Simulation summary

Task: estimate the r2SCAN-D4//ωB97X-D3(BJ) result for the gas-phase EI fragmentation pathway CrO2F + e⁻ → CrO2 + F⁺ + 2e⁻ (remark: not checked against measurements; the double hybrid and the other functionals disagree).
Answer: thermodynamic threshold energy at 0 K 22.90 eV

Q: What does PBE0-D3(BJ)//ωB97X-D3(BJ) give for the gas-phase dissociative ionization e⁻ + tBuSH → (CH3)2CSH⁺ + CH3 + 2 e⁻ (parent molecule: tert-butanethiol) (remark: not checked against measurements)?
A: The thermodynamic threshold energy at 0 K is 9.82 eV.

Task: estimate the r2SCAN-D4//ωB97X-D3(BJ) result for the gas-phase dissociative electron attachment e⁻ + RuCl2(CO) → RuCl(CO) + Cl⁻ (remark: not checked against measurements; a ground state's spin is unsure).
Answer: thermodynamic threshold energy at 0 K 0.08 eV

Task: estimate the PBE0-D3(BJ)//ωB97X-D3(BJ) result for electron attachment to an isolated Fe(CO)(NO)2 molecule with dissociation into neutral Fe(CO)(NO) and the NO⁻ anion (remark: not checked against measurements).
Answer: thermodynamic threshold energy at 0 K 1.88 eV

Task: estimate the r2SCAN-D4//ωB97X-D3(BJ) result for electron attachment to an isolated SiCl3(OH) molecule with dissociation into neutral SiCl3 and the OH⁻ anion (remark: not checked against measurements).
Answer: thermodynamic threshold energy at 0 K 3.66 eV

Q: What does ωB97M-V//ωB97X-D3(BJ) give for dissociative electron capture by gaseous NbS2 to give NbS + S⁻ (remark: not checked against measurements)?
A: The thermodynamic threshold energy at 0 K is 2.75 eV.

Q: What does B2GP-PLYP-D3(BJ)//ωB97X-D3(BJ) give for the gas-phase dissociative ionization e⁻ + GaMe2(NH2) → GaMe(NH2) + CH3⁺ + 2 e⁻ (remark: not checked against measurements)?
A: The thermodynamic threshold energy at 0 K is 13.01 eV.

Task: estimate the CCSD(T)//ωB97X-D3(BJ) result for the electron-induced ion-pair dissociation of gaseous RhF(CO)3 into CO⁺ and RhF(CO)2⁻ (remark: not checked against measurements).
Answer: thermodynamic threshold energy at 0 K 13.20 eV